Calculated properties

## CaMg2As2 in P-3m1
HSE06@PBE results
theoretical smallest direct gap: 2.398 eV

## wurtzite CdS in P63mc, -1% biaxial strain in the (10-10) plane
HSE06@PBE results
theoretical smallest direct gap: 2.129 eV
measured: unstrained CdS (wurtzite, P63mc): band gap = 2.42 eV (at Γ)

## rutile titania, +1.8% [110]/[001] shear strain
WC results
theoretical smallest direct gap: 1.835 eV
measured: unstrained TiO2 (rutile, P42/mnm): smallest direct gap = 3.2 eV

## orthorhombic TiZr3Se8 in Pmm2, No. 25
DFT-LDA results
theoretical smallest direct gap: 0.489 eV